Simulation summary

## ZnLiPS₄ (I4̄)
PET-MAD-S 1.6+D3(BJ) (machine-learned potential) results
Tr(κL)/3 at 300 K: 5.017 W/mK
phonon thermal conductivity perpendicular to the c-axis at 300 K: 4.535 W/mK
lattice thermal conductivity κL along c at 300 K: 5.979 W/mK
mean phonon thermal conductivity κph at 300 K, excluding phonon-isotope scattering: 5.076 W/mK

## calcite-type AlBO₃
PET-OMat-S (machine-learned potential) results
Tr(κL)/3 at 300 K: 35.10 W/mK
phonon thermal conductivity perpendicular to the c-axis at 300 K: 35.23 W/mK
lattice thermal conductivity κL along c at 300 K: 34.85 W/mK
mean phonon thermal conductivity κph at 300 K, excluding phonon-isotope scattering: 35.56 W/mK

## Na₂Te (Fm3̄m), biaxially strained by -0.8% in the (001) plane
PET-OMat-S (machine-learned potential) results
Tr(κL)/3 at 300 K: 3.073 W/mK
phonon thermal conductivity perpendicular to the c-axis at 300 K: 3.032 W/mK
lattice thermal conductivity κL along c at 300 K: 3.156 W/mK
mean phonon thermal conductivity κph at 300 K, excluding phonon-isotope scattering: 3.098 W/mK

## sulvanite NbCu₃Se₄ (P4̄3m)
PET-OMAD-S (machine-learned potential) results
Tr(κL)/3 at 300 K: 5.330 W/mK
mean phonon thermal conductivity κph at 300 K, excluding phonon-isotope scattering: 5.405 W/mK

## AlAs
PBEsol results
Tr(κL)/3 at 300 K: 72.91 W/mK
mean phonon thermal conductivity κph at 300 K, excluding phonon-isotope scattering: 72.91 W/mK
observed: thermal conductivity = 0.91 W/(cm K)

## CsK2Sb (Fm-3m), at 4.5 GPa
PET-OMat-S+D3(BJ) (machine-learned potential) results
Tr(κL)/3 at 300 K: 1.165 W/mK
mean phonon thermal conductivity κph at 300 K, excluding phonon-isotope scattering: 1.171 W/mK

## GaAs, at p = 0.5 GPa
PET-OMat-S+D3(BJ) (machine-learned potential) results
Tr(κL)/3 at 300 K: 35.13 W/mK
mean phonon thermal conductivity κph at 300 K, excluding phonon-isotope scattering: 35.87 W/mK
observed: GaAs (F-43m) at ambient pressure: thermal conductivity = 46 W/(m K) (typical value)

## rocksalt SrTe, at p = 4 GPa
PBEsol results
Tr(κL)/3 at 300 K: 15.76 W/mK
mean phonon thermal conductivity κph at 300 K, excluding phonon-isotope scattering: 16.25 W/mK